Calculated properties

[HSE06 on r2SCAN geometries] amorphous InGaZnO4 cooled from the melt at 270 K/ps, O atom (bonded to 2 Ga and 1 Zn at 1.81 to 1.91 Å), melt-quench model no. 3, without defects (remark: such values missed their lab check; a learned potential made the glass): ¹⁷O QCC (C_Q) = 4.97 MHz